First-principles data

[DFT-r2SCAN] Bi3SbO8 [P-1, no. 2]: maximum phonon frequency at Γ (simulation cell) = 726.5 cm^-1, BiO2–SbO2 mixing energy (C2/c endmembers as reference) = -106.1 meV/atom
[optB88-vdW] W2Ta [Cmcm, no. 63]: density of states within about 0.2 eV of the Fermi energy = 0.409 states/eV per atom
[DD-r2SCANH] HfSn2S6 [R-3, no. 148], under 2 GPa pressure: calculated Eg (direct) = 2.040 eV
[GAM] CsPN2 [Fd-3m, no. 227]: softest optical mode frequency at q = 0 (negative if unstable) = 148.6 cm^-1